Computed values

| Compound | Space group | Case | Theory | Volume [A^3/atom] |
|---|---|---|---|---|
| WSnO5 | Amm2 | biaxial ε∥ = +1%, (010) plane | MACE-MPA-0 (machine-learned potential) | 14.7 |